Calculated properties

Within HSE06, Sr on Hf's site next to W on Hf's site in monoclinic HfO2 in P21/c (in its lowest form at each charge) (remark: the supercell may bias an open shell's anisotropy; it may have changed its form; not checked against measurements) is found to have a transition level above the valence band top at -2% biaxial strain in the (001) plane (0/-1) of 3.462 eV.